Calculations on hafnium hydride (HfH2) in Fm-3m, cubic (constrained to the TiH2 lattice) with PET-OMat-S (machine-learned potential) yield a C11 of 216.6 GPa, a C12 of 310.3 GPa and a C44 of -24.30 GPa.